Computed values

1. VGaF6 (R-3, #148): HSE12s maximum site-projected spin moment 1.677 μB
2. Zr2Sn3S4Se6 (P3m1, #156): r²SCAN+D3(BJ) electron effective mass m* 0.54 m_0
3. Sc2InYN4 (P4mm, #99): PET-MAD-S 1.6 (machine-learned potential) V/N 12.6 Å³/atom
4. Cs2MgCl4 (I4/mmm): r2SCAN mean electronic dielectric constant ε_∞ 2.586, polarization-averaged long-wavelength refractive index 1.608, optical birefringence (extraordinary minus ordinary) -0.017
5. Ta2WReP4 (P-6m2, #187): PBEsol DOS within ~0.2 eV of E_F 0.440 states/eV per atom, G_VRH 130.6 GPa, aggregate Young's modulus Y (VRH) 331.1 GPa, second-order elastic constant C11 332.3 GPa, second-order elastic constant C12 149.0 GPa, second-order elastic constant C13 184.8 GPa
6. SrFe2PAs (I4mm, #107): TM V/N 16.7 Å³/atom
7. Ba2MgS2Br2 (I4/mmm): PBEsol V/N 28.3 Å³/atom
8. L12 Mn3Ge (Pm-3m, #221), -2.4% uniaxial strain parallel to [001]: SCAN+rVV10 V/N 12.1 Å³/atom
9. InScGe2O7 (C2): r2SCAN lowest ω_opt(Γ) (< 0 if imaginary) 60.94 cm⁻¹
10. NiPd (R-3m, #166), constrained to the NiCu lattice: PBEsol+DMFT computed E_gap 0.00 eV
11. Ga4NP2Bi (Pmm2, #25): PBEsol (remark: without LO-TO splitting) highest phonon wavenumber at q = 0 (without LO–TO splitting) 421 cm⁻¹
12. Y6MoO12 (R-3, #148): LDA (remark: doubtful) electron effective mass m* 3.22 m_0
13. PdIn (Pm-3m, #221): HSEsol computed E_gap 0.00 eV; vs experiment: band gap 0 eV (B2, a metal, no gap)
14. calcite calcium carbonate (R-3c, #167): r2SCAN lowest ω_opt(Γ) (< 0 if imaginary) 96.52 cm⁻¹, lattice thermal conductivity at 300 K, averaged over x, y and z 3.034 W/(m·K), κ_lat ⊥ c at 300 K 2.952 W/(m·K), phonon thermal conductivity along the c-axis at 300 K 3.198 W/(m·K), average κ_L at 300 K (isotopically pure) 3.043 W/(m·K); vs experiment: thermal conductivity 4.5 W/(m K) (calcite, ceramic, 298 K), thermal conductivity 0.0429 W/(cm K) (calcite, single crystal, in the basal plane, 273.2 K), thermal conductivity 5.4 W/(m K) (calcite, single crystal, along c, 273 K)
15. ordered Ga0.5Al0.5P (P-4m2, #115), (001) biaxial strain, ε = -0.5%: r2SCAN perpendicular strain ε_⊥ along the (001) normal 0.464 %
16. ordered CdS0.5Te0.5 (Pmn21, #31): HSE06 (remark: without LO-TO splitting) highest phonon wavenumber at q = 0 (without LO–TO splitting) 267 cm⁻¹
17. RbAgTe (P-6m2, #187): HSE06 computed smallest direct gap 1.346 eV
18. Ca3PBr3 (Pm-3m, #221): r²SCAN+D3(BJ)-ATM lowest ω_opt(Γ) (< 0 if imaginary) 43.91 cm⁻¹, mean electronic dielectric constant ε_∞ 4.497, polarization-averaged long-wavelength refractive index 2.120, optical birefringence (extraordinary minus ordinary) 0.000
19. TiCu2Ga (F-43m, #216): LAK DOS within ~0.2 eV of E_F 0.491 states/eV per atom, mean carrier speed at the Fermi energy 4.043 10⁵ m/s
20. Ca2PF (Pmmn, #59): r2SCAN V/N 21.2 Å³/atom
21. KGaGeSeS3 (P1): HSE06 computed E_gap 3.46 eV
22. Y4AsS3 (I4/mmm, #139), constrained to the Y4SbS3 lattice: optB88-vdW DOS within ~0.2 eV of E_F 0.447 states/eV per atom
23. CsKPdCl4 (Pmmm, #47), (001) biaxial strain, ε = -3%: LDA V/N 28.3 Å³/atom
24. Al2PAs (Pmc21), +0.5% uniaxial strain along [100]: PBEsol (remark: without LO-TO splitting) highest phonon wavenumber at q = 0 (without LO–TO splitting) 422 cm⁻¹